First-principles data

SrGa5 (P6/mmm, hexagonal) was studied in r²SCAN+rVV10, where its bulk modulus equals 55 GPa, its shear modulus equals 18 GPa and its elastic modulus equals 48 GPa.